Simulation summary

Q: What does DFT (r2SCAN) give for the N-doped asymmetric (10 -6 -4 1)/(8 -6 -2 -9) grain boundary (70°) in hcp Ru (lowest-energy configuration found, 3.97 solute atoms/nm²) (remark: the solute changed the boundary's structure; a lower structure may exist)?
A: The shortest nitrogen-ruthenium distance is 1.92 Å, the Bader charge averaged over the nitrogen impurity atoms is -1.01 e and the average volume of Voronoi cells centered on N solute atoms is 11.3 Å3.